Simulation summary

r2SCAN predicts that cleavage fracture on a (111) plane decorated with Sb_Si substitutional defects in cubic Si (Fd-3m) (Sb at the cleaved surface after relaxation, Sb areal density 1.95 nm⁻², i.e. 1 per 4 in-plane primitive cells, uncharged cell, interlayer spacing 2.36 Å at the cut) (remark: may depend on the slab's thickness; on a k-mesh that may miss the band edges) has a calculated slab band gap including surface states of 0.30 eV.